Calculated properties

Formula & Symmetry & Functional & Remark & E_form [eV atom⁻¹] \\
\hline
intermetallic AuCuSn8 & C222 & DFT-PBE & - & -0.03 \\
intermetallic FeCo2Pd & P4mm & PET-OMat-S (machine-learned potential) & - & 0.01 \\
Nb4AsP3 & C2 & DFT (LDA) & doubtful: it includes the strain energy of another functional's geometry & -1.02 \\
ordered Hf0.5Zr0.5GeSiN4 & Pm & DFT-PBEsol & doubtful: it includes the strain energy of another functional's geometry & -1.00 \\